PtMo2Se2Te4 (P-6m2) by HSE06 hybrid DFT => DOS within ~0.2 eV of E<sub>F</sub> 0.248 states/eV per atom
Hg<sub>4</sub>MgSeTe<sub>4</sub> (Imm2, orthorhombic) by DFT (PBEsol) => lowest zone-centre optic mode frequency (negative when imaginary) 19.19 cm^-1
MgSe<sub>3</sub>Sn<sub>2</sub> (C2/m, monoclinic), ordered variant in C2/m by r2SCAN meta-GGA (remark: doubtful) => direction-averaged hole mass m<sub>h</sub> (harmonic mean) 0.232 m₀
C<sub>11</sub>H<sub>8</sub>BrN<sub>3</sub>O (P-1, triclinic), P = 3 GPa by DFT-LDA => calculated bandgap energy 1.89 eV
CdHg<sub>4</sub>MgS<sub>6</sub> (Cm, monoclinic), uniaxial [100] strain of +1.6% by DFT (PBEsol) => direction-averaged hole mass m<sub>h</sub> (harmonic mean) 0.158 m₀, energy relative to the unstrained structure 0.893 meV/atom, applied uniaxial stress (σ > 0 for tension) 0.762 GPa
Ag<sub>3</sub>Mn (Pm-3m, cubic) by BLYP (remark: not the ground state) => DOS within ~0.2 eV of E<sub>F</sub> 0.674 states/eV per atom, mean magnitude of the group velocity on the Fermi surface 5.348 10⁵ m/s, spin polarization around the Fermi energy -53.80 %, largest local magnetic moment (spin contribution) 4.183 μ_B
InSb3S2Se2Te2 (Cm) by PET-MAD-S 1.6 (machine-learned potential) (remark: doubtful: it includes the strain energy of another functional's geometry) => formation energy -0.34 eV per atom
Bi<sub>2</sub>MgSn (P4/mmm, tetragonal) by LAK => calculated bandgap energy 0.00 eV
BrI<sub>11</sub>Pb<sub>4</sub>Sr<sub>2</sub> (Pm, monoclinic) by rVV10 => bulk modulus 16 GPa
ordered Mg<sub>0.25</sub>Zn<sub>0.75</sub>S (R3m, rhombohedral) by PET-MAD-S 1.6 (machine-learned potential) => V/N 20.3 Å3/atom
Cu<sub>2</sub>HfPdSc<sub>2</sub>Zn<sub>3</sub> (Amm2, orthorhombic), ε<sub>biax</sub> = -0.75% in the (001) plane by r2SCAN meta-GGA => cell parameter a 3.375 Å, b-axis length 12.14 Å, c 7.119 Å, density 7.949 g/cc, average nearest-neighbor distance 2.621 Å, smallest first-neighbour distance of scandium 2.743 Å
post-aragonite BaCO<sub>3</sub> by r2SCAN meta-GGA (remark: doubtful) => average electron effective mass 1.69 m₀
Fe<sub>3</sub>Ni (Pm-3n, cubic) by r2SCAN meta-GGA => formation energy -0.02 eV per atom
Ag<sub>3</sub>Au (Pmm2, orthorhombic) by EAM (force field) => bulk modulus 110 GPa
LiO<sub>2</sub>Sc (R-3m, rhombohedral) by HSE06 hybrid DFT => density 2.807 g/cc, average nearest-neighbor distance 1.848 Å, cell parameter a 3.193 Å, c 16.87 Å, ⟨d<sub>NN</sub>⟩ (Li site, 2-fold coordination) 1.756 Å
Ag<sub>3</sub>Pt<sub>4</sub>Sn (I4/mmm, tetragonal), ε<sub>biax</sub> = -2.4% in the (110) plane by PET-OMAD-S (machine-learned potential) => V/N 15.8 Å3/atom